First-principles data

| Formula | Space group | Case | Method | Remark | Result | measured |
|---|---|---|---|---|---|---|
| Al2PSb | R3m | (11-20) surface, 8.2 Å thin film | GGA-PBEsol | - | ionization potential (IP) 5.2 eV | - |
| TiNiSi2 | Pmn21 | (100) surface, 5.7 Å film | r²SCAN | - | DOS within ~0.2 eV of EF 0.689 states/eV per atom | - |
| BaNa2S2 | P-3m1 | Se_S defect, 1 of 12 replaced | PBE0@PBE | - | theoretical largest spacing between adjacent energy levels near the Fermi level 4.565 eV; theoretical energy gap between occupied and unoccupied states 4.565 eV | - |
| MgAu | R-3m | - | WC | - | DOS within ~0.4 eV of EF 0.279 states/eV per atom | - |
| AlGa2P3 | Imm2 | - | GGA-PBEsol | - | lattice parameter a 3.855 Å; b 11.56 Å; unit-cell edge length c 5.448 Å | - |
| GeO12Si2Sn3 | P2 | - | rigid-ion Morse (force field) | - | Debye temperature from elastic constants 219.2 K | - |
| AsCdPSn | Cc | - | r²SCAN | - | Debye temperature from elastic constants 260.0 K | - |
| GeO4Sn | Pmn21 | - | GGA-PBE | - | theoretical band gap 0.7 eV | - |
| titanium(III) nitride | - | (110) surface, 4.5 Å thin film | GGA-PBE | - | electron work function 3.2 eV | TiN (Fm-3m): work function = 4.7 eV |
| CGe3Si3Sn | Cm | - | r²SCAN | - | mean interatomic distance between germanium and its 4 nearest neighbouring atoms 2.387 Å; mean interatomic distance between carbon and its 4 nearest neighbouring atoms 2.090 Å | - |
| In2GaSe3 | P1 | sheet, 2 layers | r²SCAN | - | ionization potential (IP) 5.8 eV | - |
| phosphorus(III) iodide | R-3 | - | PBE+D3(BJ) | doubtful | electron effective mass 0.66 m_0 | - |